Simulation summary

Formula  Case  Theory  Remark  Result
scission of surface-bound Rh(CH₂CHCH)(CO)₂ into surface-bound Rh(CO)₂ and CH₂CHCH on the Al/Rh termination of RhAl(110)  -  optB88-vdW//rev-vdW-DF2  the same calculation in rev-vdW-DF2 missed its lab check; the saddle has no imaginary mode on a rigid slab  forward barrier Ea,fwd, referenced to the adsorbed reactant 0.44 eV
the reaction Ru(C2H5)Cp(CO)2* → Ru(CH3CH)Cp(CO)2* + H* on Ru(0001) precovered with 10.1 O per nm²  1.59 nm² cell  optB88-vdW//rev-vdW-DF2  the same calculation in rev-vdW-DF2 missed its lab check on clean surfaces' barriers; the barrier may be too high, as the path starts above the reactants' lowest state  forward barrier Ea,fwd, referenced to the adsorbed reactant 1.32 eV; apparent activation energy relative to the gas-phase reactant 0.15 eV; coverage-induced shift of the transition-state energy from its clean-surface value, both relative to the gas phase 2.45 eV
reaction Ir(CH2CHCHCH2)(Cp)* → Ir(cyclo[CCHCHCHCH])(CH2CHCHCH2)* + H* on Ir(111)  -  optB88-vdW//rev-vdW-DF2  the same calculation in rev-vdW-DF2 missed its lab check  forward barrier Ea,fwd, referenced to the adsorbed reactant 0.55 eV; apparent activation energy relative to the gas-phase reactant -0.51 eV
reaction SiH* → H* + Si* on Si-terminated Mo₅Si₃(110)  -  r²SCAN+rVV10//rev-vdW-DF2  the same calculation in rev-vdW-DF2 missed its lab check  forward barrier Ea,fwd, referenced to the adsorbed reactant 0.40 eV